DFT results

r²SCAN+rVV10 run on RbGe3As3 (space group Pnma) finished: shear modulus = 19 GPa, modulus of elasticity in tension = 45 GPa
r²SCAN+U run on CoCu6O8Cl (space group Fm-3m) finished: shear modulus = 52 GPa, modulus of elasticity in tension = 142 GPa
r2SCAN run on V3C (space group C2221) finished: shear modulus = 99 GPa, modulus of elasticity in tension = 259 GPa
r2SCAN run on Mn5SiB2 (space group I4/mcm) finished: shear modulus = 135 GPa, modulus of elasticity in tension = 318 GPa
r2SCAN run on Mg3ZnO4 (space group Pmn21) finished: shear modulus = 48 GPa, modulus of elasticity in tension = 128 GPa
r2SCAN run on Ga2Rh2Ba (space group Fddd) finished: shear modulus = 30 GPa, modulus of elasticity in tension = 79 GPa
r2SCAN run on hexagonal NbB2 finished: shear modulus = 210 GPa, modulus of elasticity in tension = 510 GPa [experiment: Young's modulus = 637.43 GPa (293 K)]
r2SCAN run on Al4Fe2O9 (space group P-3c1) finished: shear modulus = 128 GPa, modulus of elasticity in tension = 327 GPa